DFT results

(101)-oriented alpha-cristobalite SiO2 with 4.9 Q3 Si-OH surface sites per nm², band of the antisymmetric deformation of CH3 bonded to N (12 modes per cell) at the reacting site after the step O-SiMe3* + Sn(NMe2)4 → O-Sn(NMe2)3* + SiMe3(NMe2) (earlier: SiMe3(NMe2) binds at O-H and loses NMe2 as HNMe2), 1.6 nm² cell | PBEsol (remark: such values missed their lab check in r2SCAN+rVV10; the product may have lower forms) | harmonic vibrational frequency (intensity-weighted average) 1418 cm⁻¹
hydroxylated monoclinic HfO2(001), with 7.6 bridging OH per nm², band of the bend of OH bonded to two Hf (mixed with the symmetric Hf-O stretch of O bonded to two Hf; the 5th highest in wavenumber of 5 such; one mode per cell) at the reacting site after the step O-H* + (O)2HfCl2* → (O)3HfCl* + HCl (earlier: HfCl4 binds at O-H and loses Cl as HCl, then the grafted group loses Cl as HCl to another O-H; one surface proton had also moved), 1.1 nm² cell | rev-vdW-DF2 (remark: such values missed their lab check in r2SCAN+rVV10; the product may have lower forms; less sure, as it couples to atoms that were held) | harmonic vibrational wavenumber ν̃ 588 cm⁻¹
bare Ru(0001), band of the Mo-F stretch of F bonded to Mo and Ru (the higher in wavenumber of 2 such; one mode per cell) at the reacting site after the step MoF6 → MoF5* + F*, 1.0 nm² cell | PBEsol (remark: such values missed their lab check in r2SCAN+rVV10; the product may have lower forms) | harmonic vibrational wavenumber ν̃ 501 cm⁻¹